Simulation summary

| Formula | Symmetry | Case | Functional | Remark | Result |
|---|---|---|---|---|---|
| NbWSi2C4 | P3m1, No. 156 | - | r2SCAN | - | mean atomic volume 11.9 A^3/atom |
| Ni5Co2Sn | I4/mmm, No. 139 | - | optB88-vdW | doubtful: it includes the strain energy of another functional's geometry | enthalpy of formation -0.04 eV atom⁻¹ |
| Sr4CuAuAs2 | I4mm | - | PBEsol | - | mean atomic volume 26.6 A^3/atom |
| Ti2Fe3Al | P4/mmm, No. 123 | - | PET-OMat-S (machine-learned potential) | - | elastic stiffness c44 79.47 GPa; Poisson's ratio (Voigt–Reuss–Hill average) 0.265; longitudinal wave velocity of the polycrystalline aggregate 6.801 km/s; S-wave velocity of the polycrystalline material 3.844 km/s; θ_D^el 548.1 K |
| Ti4CoCu | P4/mmm, No. 123 | (110) biaxial strain, ε = +1% | LDA (VWN) | - | magnetic moment 0.00 μB per atom |
| CrRh5 | P4/mmm, No. 123 | - | r2SCAN | - | calculated band-gap energy 0.00 eV |
| V2Cu3Ni3 | Pmmm, No. 47 | uniaxially strained by +1.2% along [010] | PBEsol | - | largest Cu–ligand distance in the first coordination shell 2.636 Å; average lateral strain -0.495 % |
| CoZn3 | I4/mmm | - | PBEsol | - | density ρ 8.569 g/cc; mean nearest-neighbour distance 2.527 Å; unit-cell edge length a 3.574 Å; c-axis lattice parameter 7.739 Å; average Zn-site bond length (12 nearest neighbors) 2.598 Å |